Simulation summary

* monoclinic Pt-Ag compound Pt5Ag7 (Pm): r²SCAN, for the best-conducting or the mean polarisation (remark: above a zero of ε1 at 7.00 eV that is too damped to count) lowest plasmon energy (best-conducting or mean polarization) 22.61 eV
* rhombohedral Th2CN (R-3m): r²SCAN, for the best-conducting or the mean polarisation lowest plasmon energy (best-conducting or mean polarization) 1.44 eV
* Cu4MnTe4 (I-42m): r²SCAN, for the best-conducting or the mean polarisation lowest plasmon energy (best-conducting or mean polarization) 1.53 eV
* monoclinic Bi5O2S5 (C2/m): r²SCAN, for the best-conducting or the mean polarisation (remark: above a zero of ε1 at 0.43 eV that is too damped to count) lowest plasmon energy (best-conducting or mean polarization) 17.94 eV
* rhombohedral mercury lead antimonide (HgPb2Sb2) (R-3m), wavelength: 633, thickness: 10: r²SCAN, for the best-conducting or the mean polarisation lowest plasmon energy (best-conducting or mean polarization) 12.70 eV
* hexagonal Ta-Al compound TaAl5 (P6322): r²SCAN, for the best-conducting or the mean polarisation (remark: above a zero of ε1 at 0.88 eV that is too damped to count) lowest plasmon energy (best-conducting or mean polarization) 17.33 eV
* orthorhombic hafnium gallium nitride (Hf3GaN) (Cmcm): r²SCAN+rVV10, for the best-conducting or the mean polarisation (remark: above a zero of ε1 at 1.62 eV that is too damped to count) lowest plasmon energy (best-conducting or mean polarization) 16.90 eV
* monoclinic yttrium iridium selenide (Y6IrSe5) (C2/m): r²SCAN+rVV10, for the best-conducting or the mean polarisation (remark: above a zero of ε1 at 0.69 eV that is too damped to count) lowest plasmon energy (best-conducting or mean polarization) 16.43 eV
* tetragonal Ti-V-Mo compound Ti2VMo2 (I4/mmm): r²SCAN+rVV10, for the best-conducting or the mean polarisation (remark: above a zero of ε1 at 2.95 eV that is too damped to count) lowest plasmon energy (best-conducting or mean polarization) 10.97 eV
* cubic barium platinum germanide (BaPtGe) (P213): r²SCAN, for the best-conducting or the mean polarisation (remark: above a zero of ε1 at 0.48 eV that is too damped to count) lowest plasmon energy (best-conducting or mean polarization) 10.69 eV
* tetragonal titanium manganese antimonide (Ti5MnSb2) (I4/mcm): r²SCAN, for the best-conducting or the mean polarisation (remark: above a zero of ε1 at 1.04 eV that is too damped to count) lowest plasmon energy (best-conducting or mean polarization) 17.89 eV
* tetragonal CuAu2AsSe4 (I-4): r²SCAN, for the best-conducting or the mean polarisation (remark: above a zero of ε1 at 0.26 eV that is too damped to count) lowest plasmon energy (best-conducting or mean polarization) 15.35 eV
* thiospinel CuIr2S4 (Fd-3m), wavelength: 633, thickness: 10: r²SCAN+rVV10, for the best-conducting or the mean polarisation lowest plasmon energy (best-conducting or mean polarization) 1.04 eV
* rhombohedral Fe-Co compound Fe6Co (R-3m): r²SCAN, for the best-conducting or the mean polarisation (remark: above a zero of ε1 at 2.92 eV that is too damped to count) lowest plasmon energy (best-conducting or mean polarization) 7.03 eV
* T2-V5SiB2, wavelength: 350, thickness: 10: PBEsol, for the best-conducting or the mean polarisation (remark: above a zero of ε1 at 0.38 eV that is too damped to count) lowest plasmon energy (best-conducting or mean polarization) 21.24 eV
* trigonal yttrium zirconium nitride (YZr2N3) (P-3m1): r²SCAN, for the best-conducting or the mean polarisation lowest plasmon energy (best-conducting or mean polarization) 2.62 eV
* orthorhombic niobium tungsten boride (NbWB) (Cmcm), wavelength: 555, thickness: 200: PBEsol, for the best-conducting or the mean polarisation (remark: above a zero of ε1 at 1.12 eV that is too damped to count) lowest plasmon energy (best-conducting or mean polarization) 23.35 eV
* hexagonal titanium manganese germanide (Ti2Mn3Ge) (P63/mmc): r²SCAN, for the best-conducting or the mean polarisation (remark: above a zero of ε1 at 0.52 eV that is too damped to count) lowest plasmon energy (best-conducting or mean polarization) 18.71 eV
* rhombohedral Y5CSe4 (R-3m): r²SCAN, for the best-conducting or the mean polarisation (remark: above a zero of ε1 at 1.82 eV that is too damped to count) lowest plasmon energy (best-conducting or mean polarization) 17.10 eV
* HoGeSi (Cmcm): r²SCAN, for the best-conducting or the mean polarisation (remark: above a zero of ε1 at 3.13 eV that is too damped to count) lowest plasmon energy (best-conducting or mean polarization) 15.86 eV
* monoclinic niobium molybdenum sulfide (NbMoS4) (Pm): r²SCAN, for the best-conducting or the mean polarisation lowest plasmon energy (best-conducting or mean polarization) 0.90 eV
* tetragonal Mn-Ga compound Mn2Ga5 (P4/mbm): r²SCAN, for the best-conducting or the mean polarisation (remark: above a zero of ε1 at 1.63 eV that is too damped to count) lowest plasmon energy (best-conducting or mean polarization) 15.40 eV
* rhombohedral lanthanum oxide (La2O) (R-3m): r²SCAN, for the best-conducting or the mean polarisation (remark: above a zero of ε1 at 3.19 eV that is too damped to count) lowest plasmon energy (best-conducting or mean polarization) 7.70 eV
* 1T-titanium(IV) telluride: r²SCAN+D4, for the best-conducting or the mean polarisation (remark: above a zero of ε1 at 0.47 eV that is too damped to count) lowest plasmon energy (best-conducting or mean polarization) 17.64 eV